crystal  space group  case  theory  remark  result
monoclinic ZrHfO$_{4}$  Pc, #7  pair made of a carbon substitutional on oxygen and a nitrogen substitutional on oxygen (C$_{\mathrm{O}}$–N$_{\mathrm{O}}$), polar orthorhombic phase, Hf and Zr in alternate (001) planes, charge +3, on the O site with 2 Hf at 2.04 to 2.13 Å and 1 Zr at 2.17 Å and the O site with 2 Hf at 2.13 to 2.25 Å and 2 Zr at 2.13 to 2.26 Å, atom: C with 1 N at 1.31 Å, 1 O at 1.38 Å, 2 Hf at 2.32 to 2.57 Å and 1 Zr at 2.50 Å, part of the defect  r²SCAN ΔSCF  such values missed their lab check  C 1s core-level binding energy shift relative to substitutional C on the O site in charge state -2 7.60 eV; initial-state term of ΔE$_{B}$(C 1s) (reference: C on the O site, defect charge -2) 6.82 eV; core-hole screening contribution to the C 1s binding-energy shift with respect to substitutional C_O with charge -2 0.78 eV
Cl-covered Si(100)-p(2×1) with all dimers doubly occupied (one Cl per dimer Si)  -  C atom (in C2H6Ga; bonded to 3 H and Ga; one of 2 alike) of reacted GaMe3 (split into C2H6ClGa (with Cl from the slab, with no bond to the surface) and CH3 (on Si)), coverage 0.85 per nm²  PBEsol ΔSCF on r²SCAN+rVV10 geometries  not checked against measurements; other products may be lower  ΔBE(C 1s) vs. C bonded to 3 H and Ga in GaMe3(g) -0.44 eV